Computed values

Task: estimate the PBE0-D3(BJ)//ωB97X-D3(BJ) result for the reactant complex of the gas-phase abstraction Cu(dmap)2 + H → Cu(CH3N(CH2)CH2CH(CH3)O)(dmap) + H2 (singlet; dmap: 1-dimethylamino-2-propoxide) (remark: not checked against measurements).
Answer: enthalpy at 298 K relative to the separated reactants -68.2 kJ/mol

Q: What does PBE0-D3(BJ)//ωB97X-D3(BJ) give for an intermediate formed when AlH(CH3)2 undergoes gas-phase ligand exchange with AlI3 to yield Al(CH3)2I and AlHI2 (singlet, with both the old and the new bonds) (remark: not checked against measurements)?
A: The enthalpy at 298 K relative to the separated reactants is -146.4 kJ/mol.

Q: What does PW6B95-D3(BJ)//ωB97X-D3(BJ) give for the product complex of the gas-phase ligand exchange MoO2I2 + Al(CH3)3 → MoO2(CH3)I + Al(CH3)2I (singlet) (remark: not checked against measurements)?
A: The enthalpy at 298 K relative to the separated reactants is -126.0 kJ/mol.

Task: estimate the ωB97M-V//ωB97X-D3(BJ) result for the reactant complex of the gas-phase oxidative addition Mo(CH2CHCH2)Cp(CO) + HI → MoH(CH2CHCH2)CpI(CO) (singlet) (remark: not checked against measurements).
Answer: enthalpy at 298 K relative to the separated reactants -70.7 kJ/mol

Q: What does PW6B95-D3(BJ)//ωB97X-D3(BJ) give for the gas-phase encounter complex of HfI4 and HOSiH2OSiH2OH leading to Hf(OSiH2OSiH2OH)I3 and HI (singlet; path: proton relay through the neighboring OH; second reactant: a molecular model of a pair of neighbouring silanols; surface modeled: silica) (remark: not checked against measurements)?
A: The enthalpy at 298 K relative to the separated reactants is -119.7 kJ/mol.

Q: What does PW6B95-D3(BJ)//ωB97X-D3(BJ) give for the reactant complex of the gas-phase abstraction InCl3 + CH3 → InCl2 + CH3Cl (doublet) (remark: not checked against measurements)?
A: The enthalpy at 298 K relative to the separated reactants is -41.8 kJ/mol.

Task: estimate the PW6B95-D3(BJ)//ωB97X-D3(BJ) result for the reactant complex of the gas-phase oxidative addition Pt(CH3)2 + NH3 → PtH(CH3)2(NH2) (singlet) (remark: not checked against measurements).
Answer: enthalpy at 298 K relative to the separated reactants -84.6 kJ/mol

Q: What does PW6B95-D3(BJ)//ωB97X-D3(BJ) give for the product complex of the gas-phase ligand exchange InCl3 + Zn(C2H5)2 → In(C2H5)Cl2 + Zn(C2H5)Cl (singlet) (remark: not checked against measurements)?
A: The enthalpy at 298 K relative to the separated reactants is -169.9 kJ/mol.

Q: What does r²SCAN-D4//ωB97X-D3(BJ) give for an intermediate of the gas-phase protolysis TaI5 + N2H4 → Ta(NH2NH)I4 + HI (singlet, whose only reacting bonds are the old H-N and the new Ta-N) (remark: not checked against measurements)?
A: The enthalpy at 298 K relative to the separated reactants is -80.8 kJ/mol.

Task: estimate the ωB97M-V//ωB97X-D3(BJ) result for the gas-phase encounter complex of Si(OCH3)3(CH2CH2CH3) and Si(O)(OSiH3)3 leading to Si(OCH3)3(CHCH2CH3) and Si(OH)(OSiH3)3 (doublet; second reactant: a molecular model of a non-bridging oxygen, which is an Si-O radical; surface modeled: silica) (remark: not checked against measurements).
Answer: enthalpy at 298 K relative to the separated reactants -48.1 kJ/mol

Task: estimate the PBE0-D3(BJ)//ωB97X-D3(BJ) result for the reactant complex of the gas-phase ligand exchange AlH(CH3)2 + AlH3 → AlH2(CH3) + AlH2(CH3) (singlet) (remark: not checked against measurements).
Answer: enthalpy at 298 K relative to the separated reactants -154.8 kJ/mol

Q: What does PBE0-D3(BJ)//ωB97X-D3(BJ) give for the reactant complex of the gas-phase ligand exchange MoO2I2 + AlH3 → MoH(O)2I + AlH2I (singlet) (remark: not checked against measurements)?
A: The enthalpy at 298 K relative to the separated reactants is -89.4 kJ/mol.

Q: What does PBE0-D3(BJ)//ωB97X-D3(BJ) give for the reactant complex of the gas-phase reaction HfCpCl3 + SiF(OSiH3)3 → HfCpCl2F + SiCl(OSiH3)3 (singlet; second reactant: a molecular model of a fluoride; surface modeled: silica) (remark: not checked against measurements)?
A: The enthalpy at 298 K relative to the separated reactants is -23.2 kJ/mol.

Q: What does PBE0-D3(BJ)//ωB97X-D3(BJ) give for the reactant complex of the gas-phase protolysis Co(acac)2 + HCOOH → Co(HCOO)(acac) + Hacac (quartet; Hacac: acetylacetone (enol), acac: acetylacetonate) (remark: not checked against measurements)?
A: The enthalpy at 298 K relative to the separated reactants is -48.0 kJ/mol.

Q: What does PBE0-D3(BJ)//ωB97X-D3(BJ) give for the product complex of the gas-phase protolysis CoCl2 + HI → CoClI + HCl (quartet) (remark: not checked against measurements)?
A: The enthalpy at 298 K relative to the separated reactants is -53.9 kJ/mol.

Q: What does PW6B95-D3(BJ)//ωB97X-D3(BJ) give for the product complex of the gas-phase ligand exchange Ti(N(CH3)2)4 + AlH(CH3)2 → TiH(N(CH3)2)3 + Al(N(CH3)2)(CH3)2 (singlet) (remark: not checked against measurements)?
A: The enthalpy at 298 K relative to the separated reactants is -143.5 kJ/mol.